Simulation summary

## ScTa2Fe3 (P4/mmm)
r2SCAN meta-GGA results
mean Bader basin volume V_Bader of Sc: 10.9 Å³
mean Bader basin volume V_Bader of Ta: 14.6 Å³
mean Bader basin volume V_Bader of Fe: 16.0 Å³

## Ti2AuC (Cmcm)
r2SCAN meta-GGA results
mean Bader basin volume V_Bader of Ti: 9.6 Å³
mean Bader basin volume V_Bader of Au: 22.7 Å³
mean Bader basin volume V_Bader of C: 13.1 Å³

## YBi4S7 (Cm)
r2SCAN+rVV10 results
mean Bader basin volume V_Bader of Y: 14.7 Å³
mean Bader basin volume V_Bader of Bi: 23.5 Å³
mean Bader basin volume V_Bader of S: 28.4 Å³

## AgAuZn (Imm2)
r2SCAN meta-GGA results
mean Bader basin volume V_Bader of Ag: 16.8 Å³
mean Bader basin volume V_Bader of Au: 19.8 Å³
mean Bader basin volume V_Bader of Zn: 12.0 Å³

## Sc5BTe4 (I4/m)
r2SCAN meta-GGA results
mean Bader basin volume V_Bader of Sc: 12.3 Å³
mean Bader basin volume V_Bader of B: 25.5 Å³
mean Bader basin volume V_Bader of Te: 37.8 Å³

## Ga2(HPO3)3·4H2O (P21)
r2SCAN meta-GGA results
mean Bader basin volume V_Bader of Ga: 6.7 Å³
mean Bader basin volume V_Bader of H: 4.1 Å³
mean Bader basin volume V_Bader of P: 3.6 Å³
mean Bader basin volume V_Bader of O: 16.1 Å³

## NiVTe5 (Cmcm)
r2SCAN+rVV10 results
mean Bader basin volume V_Bader of Ni: 12.4 Å³
mean Bader basin volume V_Bader of V: 10.9 Å³
mean Bader basin volume V_Bader of Te: 30.8 Å³

## SrYAuS3 (P2_1/m)
r2SCAN meta-GGA results
mean Bader basin volume V_Bader of Sr: 18.9 Å³
mean Bader basin volume V_Bader of Y: 14.2 Å³
mean Bader basin volume V_Bader of Au: 21.3 Å³
mean Bader basin volume V_Bader of S: 29.0 Å³

## Mn2Pd6B (Fm-3m)
r2SCAN meta-GGA results
mean Bader basin volume V_Bader of Mn: 11.7 Å³
mean Bader basin volume V_Bader of Pd: 16.7 Å³
mean Bader basin volume V_Bader of B: 5.5 Å³

## RuO2F (Pnna)
r2SCAN meta-GGA results
mean Bader basin volume V_Bader of Ru: 10.3 Å³
mean Bader basin volume V_Bader of O: 14.5 Å³
mean Bader basin volume V_Bader of F: 13.7 Å³

## MgTi2Pd9 (P4/mmm)
r2SCAN meta-GGA results
mean Bader basin volume V_Bader of Mg: 5.5 Å³
mean Bader basin volume V_Bader of Ti: 9.5 Å³
mean Bader basin volume V_Bader of Pd: 17.2 Å³

## Mn4Au2CN (P-3m1)
r2SCAN meta-GGA results
mean Bader basin volume V_Bader of Mn: 9.9 Å³
mean Bader basin volume V_Bader of Au: 20.7 Å³
mean Bader basin volume V_Bader of C: 10.7 Å³
mean Bader basin volume V_Bader of N: 10.7 Å³

## BaSr2O3 (P-3m1)
r2SCAN meta-GGA results
mean Bader basin volume V_Bader of Ba: 23.7 Å³
mean Bader basin volume V_Bader of Sr: 17.4 Å³
mean Bader basin volume V_Bader of O: 17.5 Å³

## YMnTeO6 (C2/c)
r2SCAN+U results
mean Bader basin volume V_Bader of Y: 12.9 Å³
mean Bader basin volume V_Bader of Mn: 7.9 Å³
mean Bader basin volume V_Bader of Te: 8.4 Å³
mean Bader basin volume V_Bader of O: 13.8 Å³

## CsTe2Se (P-1)
r2SCAN+rVV10 results
mean Bader basin volume V_Bader of Cs: 40.1 Å³
mean Bader basin volume V_Bader of Te: 41.2 Å³
mean Bader basin volume V_Bader of Se: 37.4 Å³

## SrPdO3 (Pnma)
r2SCAN meta-GGA results
mean Bader basin volume V_Bader of Sr: 15.1 Å³
mean Bader basin volume V_Bader of Pd: 11.1 Å³
mean Bader basin volume V_Bader of O: 11.9 Å³

## BaZn2GaAl (I-4m2)
r2SCAN meta-GGA results
mean Bader basin volume V_Bader of Ba: 26.1 Å³
mean Bader basin volume V_Bader of Zn: 22.0 Å³
mean Bader basin volume V_Bader of Ga: 22.2 Å³
mean Bader basin volume V_Bader of Al: 18.0 Å³

## Mg3Ni2AuIn3 (P-62m)
r2SCAN meta-GGA results
mean Bader basin volume V_Bader of Mg: 6.0 Å³
mean Bader basin volume V_Bader of Ni: 19.5 Å³
mean Bader basin volume V_Bader of Au: 30.5 Å³
mean Bader basin volume V_Bader of In: 23.8 Å³

## Gd2SiO4Te (Pbcm)
r2SCAN meta-GGA results
mean Bader basin volume V_Bader of Gd: 15.2 Å³
mean Bader basin volume V_Bader of Si: 2.8 Å³
mean Bader basin volume V_Bader of O: 13.3 Å³
mean Bader basin volume V_Bader of Te: 35.2 Å³

## Ti4C2SeS (P-6m2)
r2SCAN meta-GGA results
mean Bader basin volume V_Bader of Ti: 8.8 Å³
mean Bader basin volume V_Bader of C: 13.8 Å³
mean Bader basin volume V_Bader of Se: 21.2 Å³
mean Bader basin volume V_Bader of S: 19.3 Å³

## LiCdWF8 (I-4)
r2SCAN+U results
mean Bader basin volume V_Bader of Li: 3.1 Å³
mean Bader basin volume V_Bader of Cd: 13.4 Å³
mean Bader basin volume V_Bader of W: 8.9 Å³
mean Bader basin volume V_Bader of F: 13.2 Å³

## NiPd3Pt12 (P4/mmm)
r2SCAN meta-GGA results
mean Bader basin volume V_Bader of Ni: 9.8 Å³
mean Bader basin volume V_Bader of Pd: 13.5 Å³
mean Bader basin volume V_Bader of Pt: 15.8 Å³

## C7H2F5NO (P21/c)
r2SCAN+rVV10 results
mean Bader basin volume V_Bader of C: 8.1 Å³
mean Bader basin volume V_Bader of H: 2.5 Å³
mean Bader basin volume V_Bader of O: 16.5 Å³
mean Bader basin volume V_Bader of N: 17.0 Å³
mean Bader basin volume V_Bader of F: 14.9 Å³

## K3U2TiS6 (C2/m)
r2SCAN meta-GGA results
mean Bader basin volume V_Bader of K: 20.9 Å³
mean Bader basin volume V_Bader of U: 20.7 Å³
mean Bader basin volume V_Bader of Ti: 11.9 Å³
mean Bader basin volume V_Bader of S: 31.0 Å³

## SrCa2Ir (Pnma)
r2SCAN meta-GGA results
mean Bader basin volume V_Bader of Sr: 24.9 Å³
mean Bader basin volume V_Bader of Ca: 19.8 Å³
mean Bader basin volume V_Bader of Ir: 57.1 Å³

## MnRh14Ir (P4/mmm)
r2SCAN meta-GGA results
mean Bader basin volume V_Bader of Mn: 9.8 Å³
mean Bader basin volume V_Bader of Rh: 13.9 Å³
mean Bader basin volume V_Bader of Ir: 15.3 Å³

## Y4Te3S (R-3m)
r2SCAN+rVV10 results
mean Bader basin volume V_Bader of Y: 16.9 Å³
mean Bader basin volume V_Bader of Te: 39.7 Å³
mean Bader basin volume V_Bader of S: 28.2 Å³

## Cs2RbInAs2 (Ibam)
r2SCAN+rVV10 results
mean Bader basin volume V_Bader of Cs: 42.7 Å³
mean Bader basin volume V_Bader of Rb: 28.0 Å³
mean Bader basin volume V_Bader of In: 22.5 Å³
mean Bader basin volume V_Bader of As: 44.0 Å³

## Na5CoO2S (P4/mmm)
r2SCAN meta-GGA results
mean Bader basin volume V_Bader of Na: 9.8 Å³
mean Bader basin volume V_Bader of Co: 35.2 Å³
mean Bader basin volume V_Bader of O: 18.1 Å³
mean Bader basin volume V_Bader of S: 45.3 Å³

## CuAu12Zn7 (R-3)
r2SCAN meta-GGA results
mean Bader basin volume V_Bader of Cu: 12.8 Å³
mean Bader basin volume V_Bader of Au: 19.6 Å³
mean Bader basin volume V_Bader of Zn: 12.4 Å³

## Sr2AgSn8 (P4/mmm)
r2SCAN meta-GGA results
mean Bader basin volume V_Bader of Sr: 19.1 Å³
mean Bader basin volume V_Bader of Ag: 20.7 Å³
mean Bader basin volume V_Bader of Sn: 31.1 Å³

## Pt9ZnSb2 (P4/mmm)
r2SCAN meta-GGA results
mean Bader basin volume V_Bader of Pt: 16.9 Å³
mean Bader basin volume V_Bader of Zn: 10.1 Å³
mean Bader basin volume V_Bader of Sb: 14.8 Å³